{"formula": "boron-doped wurtzite GaN (8.33% of cation sites)", "case": "stress-free, one quasi-random Ga44B4N48 cell", "xc": "r2SCAN+rVV10", "mean Bader charge of Ga [e]": 1.66, "mean Bader charge of B [e]": 2.20, "mean Bader charge of N [e]": -1.71}
{"formula": "gas-phase reaction Zr(MeCp)2Me(OMe) + HF → Zr(MeCp)2F(OMe) + CH4", "xc": "ωB97M-V//PBE0-D3(BJ)", "remark": "not checked against measurements; the reactants first form a complex; the barrier from the reactants' complex may be much higher", "activation enthalpy at 298 K (one step, from separated reactants) [kJ/mol]": -2.2, "Gibbs energy of activation at 298 K and 1 bar (one step, from separated reactants) [kJ/mol]": 44, "Gibbs energy of activation at 500 K and 1 bar (one step, from separated reactants) [kJ/mol]": 75, "Gibbs energy of activation at 700 K and 1 bar (one step, from separated reactants) [kJ/mol]": 107}
{"formula": "amorphous Ta2O5 with 4.7 OH per nm²", "case": "MoO2Cl2 adsorbed on a full inhibitor layer of acetic acid (bound by AcOH + OH* → C2H3O2* + H2O; 3.9 per nm²), less one molecule per cell,, 1.27 nm² cell", "xc": "r2SCAN+rVV10", "remark": "not checked against measurements; one patch of a glass that a learned potential made; the slab has a lower form", "molecular adsorption energy (negative if bound) [eV]": -1.82}
{"formula": "gallium nitride", "case": "interstitial iridium, net spin 0 μB at charge +1 and 1 μB at charge 0", "xc": "HSE06", "transition level above valence band (+1/0) [eV]": 2.24, "transition level below conduction band (+1/0) [eV]": 0.98}
{"formula": "bare MgO (100) substrate", "case": "surface Mg atom (bonded to 5 O, and to Cl of the adsorbate; 0.1 Å above the adsorbate-free surface's top heavy atom; one of 2 alike) beside intact adsorbed SiH2Cl2, coverage 0.71 per nm²", "xc": "PBEsol ΔSCF on r2SCAN+rVV10 geometries", "remark": "its lab check passed, but had no case like this; its calibration, in a metal, may not carry over; a bond of the surface opens", "core-level Mg 2p3/2 binding energy (from the vacuum level of the adsorbate-free surface, calibrated to one measured line) [eV]": 53.71}
{"formula": "OCH(O)NCHO adsorbed on Cu(111)", "xc": "RPBE//rev-vdW-DF2", "remark": "the same calculation in rev-vdW-DF2 missed its lab check", "formation energy (against H2O(g), CH4(g), NH3(g) and H2(g)) [eV]": 6.30}
{"formula": "zinc-blende AlAs", "sg": "F-43m", "case": "C on Al's site, neutral, 1 unpaired electron, 1e20 defects/cm³, 300 K, relaxation-time approximation", "xc": "HSE06 (partly with r2SCAN force constants) + T-matrix and Boltzmann transport", "remark": "the same calculation in r2SCAN missed its lab check; leaves out scattering by the defect's spin or reorientation; the change in the bonds probably reaches beyond the atoms calculated; from a small supercell, whose images affect the defect strongly", "phonon frequency (below which 50% of the heat is carried) [THz]": 1.9, "phonon mean free path (below which 50% of the heat is carried) [nm]": 300}
{"formula": "niobium disilicide", "sg": "P6222, no. 180", "case": "suspended (0001)-oriented film, 0.66 nm in thickness,, 3 atomic layers, 300 K, current along [10-10]", "xc": "PBEsol on rescaled r2SCAN geometries", "remark": "not checked against measurements", "ballistic conductance per width [G₀/nm]": 5.06, "ballistic conductance per cross-sectional area [×10¹⁵ S/m²]": 0.597, "ratio to the bulk's ballistic conductance per area": 1.71, "ratio to the bulk's conductivity (at the same constant relaxation time)": 1.48}
{"formula": "organosilicate glass (SiCOH) with CH2 as a quarter of its bridges (modelled as Si32C16O48H32)", "case": "reaction Si-O + HCl → Si-Cl + H-O of one molecule with one Si-O bond, at one 1.63 Å bond picked for a low transition state, with the attacked Si bonded to 3 O and 1 C, and the leaving O to 2 Si at an angle of 130° to the bond", "xc": "PBE0-D3(BJ) on r2SCAN+rVV10 geometries", "remark": "the glass is a bond-switching model; the attacked bond doesn't fully break", "theoretical gap of the cell at Γ (at the transition state) [eV]": 7.02, "theoretical gap of the cell at Γ (in the product) [eV]": 7.02}
{"formula": "amorphous InGaZnO4 (cooled at 270 K/ps)", "case": "O atom (bonded to 1 In, 1 Ga and 1 Zn; 2.33 Å from the defect) at an O vacancy holding one H (charge +1; as H on metal; the missing O was bonded to 1 Ga and 3 Zn; nearest metals Ga at 1.8 Å, Zn at 2.1 Å, Zn at 2.3 Å, Zn at 2.8 Å and Zn at 2.9 Å)", "xc": "r²SCAN", "remark": "such values missed their lab check; a learned potential made the glass", "quadrupole coupling C_Q of ¹⁷O [MHz]": 5.50, "field-gradient asymmetry η": 0.14}
{"formula": "transition state of the gas-phase reaction WF6 + cyclo[NHSiH2NHSiH2] → W(cyclo[NSiH2NHSiH2])F5 + HF", "case": "singlet path; second reactant: a molecular model of a silazane ring of two Si; surface modeled: silicon nitride", "xc": "ωB97X-D3(BJ)", "magnitude of the imaginary frequency [cm-1]": 225, "total Hirshfeld charge on the first reactant's atoms [e]": -0.09}
{"formula": "gas-phase EI fragmentation pathway IrH2F + e⁻ → IrH2 + F⁺ + 2e⁻", "xc": "B2GP-PLYP-D3(BJ)//ωB97X-D3(BJ)", "remark": "not checked against measurements", "thermochemical threshold energy at 0 K [eV]": 21.34}
{"formula": "ScPd", "sg": "Pm-3m", "case": "(001) top surface, current along [100], single crystal with fully diffuse surfaces", "xc": "r2SCAN + a Boltzmann size-effect model", "remark": "not checked against measurements; its bulk resistivity comes from a calculation that missed its lab check", "thin-film resistivity at 295 K (5 nm thick) [μΩ cm]": 14.6, "thin-film resistivity at 295 K (10 nm thick) [μΩ cm]": 12.6, "thin-film resistivity at 295 K (20 nm thick) [μΩ cm]": 11.4}
{"formula": "amorphous SiO2 with 4.1 OH per 100 Å² of surface", "case": "tetrakis(dimethylamido)molybdenum adsorbed on a full inhibitor layer of acetic acid (bound by AcOH + OH* → C2H3O2* + H2O; 3.4 per nm²), less one molecule per cell,, 1.45 nm² cell", "xc": "transition-state theory on optB88-vdW//r2SCAN+rVV10", "remark": "not checked against measurements; one patch of a glass that a learned potential made; the slab has a lower form; with estimated vibrations", "log10 of the rate constant of molecular desorption in s⁻¹ (150 °C)": 11.6}
{"formula": "single N-for-O substitution in an amorphous oxide with cation composition In:Ga:Zn = 1:3:2", "case": "at an O site originally bonded to Ga at 1.84 Å, Ga at 1.85 Å, Zn at 1.99 Å", "xc": "DD-PBE0", "remark": "a learned potential made the glass; not checked against measurements, and a related check on crystals missed; a single hole may be bound too weakly; one site in one model", "effective correlation energy U [eV]": 0.34}
{"formula": "initially bare TiN(100), after replacing 11.2 N per nm² by 2 O each", "case": "0.71 nm² cell", "xc": "r2SCAN+rVV10", "remark": "a rebuilt layer, which a real surface needn't reach", "mean Bader charge (added O bonded to 3 Ti, with at least one of those over 0.6 Å above it) [e]": -1.21, "mean O-Ti bond length (added O bonded to 3 Ti, with at least one of those over 0.6 Å above it) [Å]": 1.952}
{"formula": "the reaction MoF6* + H* → MoF5* + HF* on Si-terminated tetragonal MoSi2(112) precovered with 7.3 H per nm²", "case": "1.24 nm² cell", "xc": "rev-vdW-DF2", "remark": "a lower path, on which other bonds change too, may exist", "Mo-F distance in the transition state (breaking bond) [Å]": 3.65, "F-H distance in the transition state (forming bond) [Å]": 1.14, "magnitude of the transition state's imaginary frequency (rigid slab) [cm-1]": 680, "net Bader charge on the adsorbate in the transition state [e]": -1.12, "zero-point correction to the forward barrier [eV]": -0.11}
{"formula": "neutral complex [MoOF(OH)2(H2O)2] in water", "case": "distorted octahedral, doublet", "xc": "ωB97M-V/SMD//B3LYP-D4 with no outer waters", "intrinsic atomic orbital charge on Mo [e]": 1.83, "intrinsic atomic orbital charge on the F ligand [e]": -0.63, "mean intrinsic atomic orbital charge per hydroxide ligand [e]": -0.46, "mean intrinsic atomic orbital charge per water ligand [e]": 0.14, "intrinsic atomic orbital charge on the oxo ligand [e]": -0.58, "intrinsic atomic orbital charge on the most positive H [e]": 0.444}
{"formula": "dissociation of adsorbed CHNH2 into adsorbed NH2 and CH on the Al-terminated RuAl(100) surface", "xc": "rev-vdW-DF2", "C-N distance in the transition state (breaking bond) [Å]": 2.19, "magnitude of the transition state's imaginary frequency (rigid slab) [cm-1]": 296, "net Bader charge on the adsorbate in the transition state [e]": -1.76, "zero-point correction to the forward barrier [eV]": -0.12}
{"formula": "electron-impact dissociative attachment of BrNO gas forming NO and Br⁻", "xc": "r2SCAN-D4//ωB97X-D3(BJ)", "remark": "not checked against measurements", "thermochemical threshold energy at 0 K [eV]": -1.81}
{"formula": "4H-silicon carbide", "sg": "P63mc, no. 186", "case": "4H polytype, hexagonal (h) Si site", "xc": "GGA-PBEsol", "distance from Si to C (the 4 nearest C) [Å]": 1.89, "stretching force constant between Si and C (the 4 nearest C) [eV/Å²]": 10.1}
{"formula": "dissociation of adsorbed MoO(OH) into adsorbed MoO and OH on the Si-terminated Mo3Si(110) surface", "xc": "r2SCAN+rVV10//rev-vdW-DF2", "remark": "this method puts whole depositions too far uphill", "reaction energy (each species adsorbed separately) [eV]": 0.52}
{"formula": "NiAs-type rhodium monotelluride", "case": "(10-11) top surface, current along [-12-10], single crystal with fully diffuse surfaces", "xc": "r2SCAN + a Boltzmann size-effect model", "remark": "not checked against measurements; its bulk resistivity comes from a calculation that missed its lab check", "square-wire resistivity at 295 K (5 nm wide) [μΩ cm]": 57.8, "square-wire resistivity at 295 K (10 nm wide) [μΩ cm]": 42.0, "square-wire resistivity at 295 K (20 nm wide) [μΩ cm]": 34.5}
{"formula": "calcium fluoride", "sg": "Fm-3m, no. 225", "case": "brittle cleavage parallel to the (211) crystallographic plane, fluorite-type structure, cut between atomic planes 1.11 Å apart, with Ca and F outermost on both sides", "xc": "r²SCAN", "remark": "not checked against measurements", "rigid work of separation (both faces together, unrelaxed) [J/m²]": 2.82, "peak traction (in rigid separation) [GPa]": 14.6, "opening at the peak traction [Å]": 0.6, "rigid work of separation per broken bond [eV]": 0.40}
{"formula": "the reaction Ir(EtCp)(cod)* → Ir(EtCp)* + cod* on Ir(111) precovered with 7.4 O per nm²", "case": "1.61 nm² cell, cod: 1,5-cyclooctadiene", "xc": "r2SCAN+rVV10//rev-vdW-DF2", "remark": "the same calculation in rev-vdW-DF2 missed its lab check on clean surfaces' barriers; includes a transfer of charge that depends on the cell, and is probably overstated; DFT didn't follow the whole path", "activation barrier from the adsorbed reactant [eV]": 1.90}
{"formula": "α-alumina", "sg": "R-3c, no. 167", "case": "carbon on the oxygen site, charge -1, 1 unpaired electron, no free-carrier scattering, 1e20 defects/cm³, averaged over directions", "xc": "r2SCAN + T-matrix and Boltzmann transport", "remark": "this method missed its lab check on dopants that give free carriers; leaves out scattering by the defect's spin or reorientation", "lattice thermal conductivity at 300 K (with only the defect's mass change) [W/(m K)]": 39.4}
{"formula": "β-silicon nitride", "case": "tin on the silicon site, charge -1, spin 1/2, about Cs symmetry, nucleus: Si with 4 N at 1.68 to 1.76 Å, 3.07 Å from the atom with the most spin, mean of 2 alike", "xc": "r2SCAN on HSE06 geometries", "remark": "this charge is never the stable one", "net spin on the atom (in its Voronoi cell) [electrons]": 0.003}
{"formula": "gas-phase dissociation Ti(NMe2)(OH)⁺ → Ti(NMe2)⁺ + OH", "xc": "ωB97M-V//ωB97X-D3(BJ)", "remark": "not checked against measurements", "dissociation energy at 0 K [eV]": 4.91}
{"formula": "silicon", "sg": "Fd-3m, no. 227", "case": "ordered alloy formed by replacing 1 out of every 2 Si atoms with Ge, neutral SiGe cell of symmetry F-43m, in tension along [111], other stresses relaxed", "xc": "GGA-PBEsol", "remark": "not checked against measurements; earlier instabilities weren't tested", "ideal tensile strength (first peak of the true stress) [GPa]": 16.9, "engineering tensile strain at the peak stress [%]": 17.5, "change in the ideal tensile strength from the pure host's [%]": -16.3}
{"formula": "interstitial F at the coincidence interface of tetragonal WSi2(110) with Ta-terminated WC-type TaN(0001)", "case": "one solute atom per 0.71 nm², matched at 4:9 surface cells, rotated by 0.2°, TaN strained by 3.1% and 2.3%", "xc": "r²SCAN", "remark": "not checked against measurements; an idealized interface, with no sites tried inside the TaN; the host has moments that may be an artifact; the conductor would break within itself first", "free-surface segregation energy from an interstitial site in bulk WSi2 (negative if bound) (solute on the WSi2 fracture surface) [eV]": -7.09}
{"formula": "elementary step *Al(acac)(CH3)2 → *Al(CH3)2 + *acac on IrAl(110) (Al/Ir-terminated)", "case": "acac: acetylacetonate", "xc": "rev-vdW-DF2", "remark": "this method puts whole depositions too far uphill; a bond is so stretched that an adsorbate may be little more than its pieces", "reaction energy (each species adsorbed separately) [eV]": 0.63}
{"formula": "aluminum nitride", "case": "carbon-germanium pair (C_N–Ge_Al), charge 0", "xc": "r²SCAN", "Bader charge of Al (mean over 3 atoms 2.4 Å from the defect's centre) [e]": 2.39, "Bader charge of N (mean over 3 atoms 2.4 Å from the defect's centre) [e]": -2.17, "Bader charge of Al (one atom 2.9 Å from the defect's centre) [e]": 2.41, "Bader charge of N (one atom 3.0 Å from the defect's centre) [e]": -2.41, "Bader charge of Al (mean over 2 atoms 3.3 Å from the defect's centre) [e]": 2.41, "Bader charge of N (mean over 2 atoms 3.3 Å from the defect's centre) [e]": -2.42}